HSE06 gives VHf2Se2S4 (space group C2/m, #12) a net magnetization of 0.11 Bohr magnetons per atom.
MN15 predicts that Ba2LaTaO6 (space group C2/m) has a calculated width of the largest electronic gap close to E_F of 6.745 eV and a calculated highest occupied to lowest unoccupied eigenvalue gap of 6.745 eV.
PET-OMat-S (machine-learned potential) gives Pt substituting for Ag in Mo6CoAg (space group Pm-3) (1 in 4) an energy of substitution of -2.21 eV.
PBEsol gives aluminum on the germanium site (Al_Ge) (site 3 of 3) in SnGe5Te6 (space group Pm, #6) (1 of 10 replaced) an energy of substitution of -0.05 eV.
PBEsol gives the (11-20) surface plane of KClF2 (space group R-3m, #166) (13.0 Å slab) an E_vac − E_CBM of 3.26 eV.
r²SCAN gives the (010) surface plane of TaPd2 (space group Immm, #71) (9.6 Å slab) a calculated VBM–CBM gap of 0.00 eV.
PET-OMat-S (machine-learned potential) gives CoPtCu (space group I4mm, #107) an elastic stiffness c44 of 108.7 GPa, an isotropic Poisson ratio (VRH) of 0.301, an isotropic aggregate V_P of 4.626 km s⁻¹, a polycrystalline transverse sound velocity of 2.466 km s⁻¹ and a θ_D from elastic constants of 349.3 K.
PBEsol gives oxygen on the fluorine site (O_F) in BaPbF6 (space group R-3m, #166) (x_O = 4.17%) a net μ_spin per cell of 1 μ_B and a largest atomic spin magnetic moment of 0.865 μ_B.
LDA gives the (111) surface plane of ordered W0.5Mo0.5 (space group Fd-3m, #227) (10.9 Å slab) a D(E) averaged from about 0.2 eV below to about 0.2 eV above E_F of 0.483 states/eV per atom.
HLE16 predicts that the (001) surface plane of SrPb2F6 (space group Immm, #71) (12.4 Å slab) has an ionisation energy of 7.88 eV.
PBEsol gives a neutral tellurium vacancy (V_Te) (site 5 of 5) in Cd2Zn4SeTe5 (space group P1, #1) (24-atom host supercell, chemical potentials taken from the elemental phases) a formation energy of 2.54 eV.
HSE12s predicts that the (11-20) surface of Co2AgCu (space group R3m) (5.2 Å film) has a net magnetization of 1.09 Bohr magnetons per atom.
r2SCAN+SOC predicts that the (11-20) surface plane of BaRh2Zn (space group R3m, #160) (10.9 Å slab) has a D(E) averaged from about 0.2 eV below to about 0.2 eV above E_F of 1.040 states/eV per atom.
r2SCAN+rVV10 gives the (001) surface plane of Y2NiN2 (space group I4/mmm, #139) (11.9 Å slab) a surface energy γ of 1.85 J m-2.
mBEEF predicts that the (100) surface of LiCaBi (space group Pnma) (11.5 Å film) (remark: doubtful: the cell's symmetry or starting geometry may have kept it from a lower structure) has an ionisation energy of 3.62 eV.
r²SCAN gives Sr2Zn7In (space group P-4m2, #115) a unit-cell edge length a of 4.383 Å and a cell length c of 10.87 Å.
rVV10 predicts that a two-dimensional crystal of MgGe2I6 (space group C2/m, #12) (1L) has an ionisation energy of 6.02 eV.
N12 gives magnesium on the indium site (Mg_In) in Pd2InSb (space group P-6m2, #187) (1 of 8 replaced) (remark: doubtful) an energy of substitution of 0.08 eV.
r²SCAN predicts that the (11-20) surface plane of TaWMo2P4 (space group P3m1, #156) (4.8 Å slab) has a mean NN distance of 2.415 Å, a slab thickness d between the centres of the outermost atoms of 3.737 Å and a shortest nearest-neighbor distance of 2.330 Å.
PET-OMat-S (machine-learned potential) gives zirconium on the niobium site (Zr_Nb) (next to 2 Al, 6 Mo and 6 Nb) in Nb6Mo5Al (space group C2/m, #12) (1 of 12 replaced) an energy of substitution of 0.19 eV.
r²SCAN gives ZnCdSn2As4 (space group P1, #1) (remark: doubtful: the gap is so narrow that the bands may be crossed or inverted) a calculated VBM–CBM gap of 0.09 eV.
r2SCAN+rVV10 gives a neutral iron vacancy (V_Fe) (site 4 of 4) in Fe15Ni (space group Pm-3m, #221) (periodic cell with 32 atoms) (remark: doubtful) a net μ_spin per cell of 79.54 μ_B.
LDA gives a two-dimensional crystal of Li2PdBr6 (space group P-31m, #162) (4L) an E_vac − E_CBM of 5.89 eV.
rVV10 gives TaMo3SeS5Te2 (space group Cm) a mean atomic volume of 21.2 Å3/atom.